crystal & space group & system & method & result \\
\hline
SnGe & P3m1 & - & DFT-PBEsol & density of electronic states g(E) within roughly 0.2 eV on either side of the Fermi level 0.119 states/eV per atom \\
B2 NiAl & Pm-3m & +0.5% biaxial strain in the (001) plane & revPBE & density of electronic states g(E) within roughly 0.2 eV on either side of the Fermi level 0.432 states/eV per atom; mean Fermi speed 7.138 10⁵ m/s \\
BiFe$_{2}$O$_{6}$Ti & No. 146 & under 3 GPa pressure & DFT-PBE & density of electronic states g(E) within roughly 0.2 eV on either side of the Fermi level 0.743 states/eV per atom; spin polarization near E$_{F}$ 22.47 %; maximum spin magnetic moment on a single atom 3.593 μB \\
GeIn$_{2}$STe$_{3}$ & No. 160 & - & rev-vdW-DF2 & density of electronic states g(E) within roughly 0.2 eV on either side of the Fermi level 0.239 states/eV per atom \\